First-principles data

Compound	Space group	Case	Theory	Remark	³³S hfcc a_iso [MHz]	³³S axial hyperfine coupling constant b (where A∥ = a + 2b) [MHz]
m-hafnia	-	defect pair of C substituting for O and S substituting for O, charge +1, spin 1/2, on the O site with 3 Hf at a mean 2.08 Å and the O site with 3 Hf at a mean 2.08 Å, about C1 symmetry, nucleus: S with 1 C at 1.72 Å and 4 Hf at 2.42 to 3.06 Å, part of the defect, 1.72 Å from the atom with the most spin	DD-PBE0 on HSE06 geometries	the isotropic part lacks core polarization	-4.69	10.5
gallium(III) arsenide (GaAs)	-	defect pair of S substituting for As and a H interstitial, charge +1, spin 1/2, about C3v symmetry, nucleus: S with 1 H at 1.60 Å and 3 Ga at 2.45 Å, part of the defect and with the most spin	DD-PBE0 on HSE06 geometries	this charge is never the stable one; the isotropic part lacks core polarization	72.5	30.6
silicon (Si)	-	defect pair of substitutional S and substitutional Sn, charge +1, spin 1/2, about C3v symmetry, nucleus: S with 3 Si at 2.41 to 2.42 Å and 1 Sn at 2.65 Å, part of the defect, 2.41 Å from the atom with the most spin	r²SCAN on HSE06 geometries	probably depends on the cell's size; the isotropic part lacks core polarization	284	1.63
carbon (C)	Fd-3m, cubic	defect pair of substitutional N and substitutional S, charge +2, spin 1/2, about C3v symmetry, nucleus: S with 3 C at 1.68 Å and 1 N at 1.98 Å, part of the defect, 1.98 Å from the atom with the most spin	DD-PBE0 on HSE06 geometries	the isotropic part lacks core polarization	231	42.7